N interstitial migration in Nb (niobium metal) (path: the lowest for long-range travel) was studied in DFT (r2SCAN) (remark: an unconfirmed saddle; the same calculation in PBEsol missed its lab check), where its lowest principal value of the saddle's elastic dipole less the ground state's orientation average (positive if it expands the crystal) equals -1.0 eV, its middle principal value of the saddle's elastic dipole less the ground state's orientation average (positive if it expands the crystal) equals 4.4 eV and its highest principal value of the saddle's elastic dipole less the ground state's orientation average (positive if it expands the crystal) equals 4.4 eV.

Si-vacancy-assisted migration of Si-site N in 4H-silicon carbide (path: the lowest for long-range travel within one plane, charge -2) was studied in DD-r2SCAN (remark: the supercell may bias an open shell's anisotropy; not checked against measurements), where its lowest principal value of the saddle's elastic dipole less the ground state's orientation average (positive if it expands the crystal) equals -10.3 eV, its middle principal value of the saddle's elastic dipole less the ground state's orientation average (positive if it expands the crystal) equals 12.4 eV and its highest principal value of the saddle's elastic dipole less the ground state's orientation average (positive if it expands the crystal) equals 31.8 eV.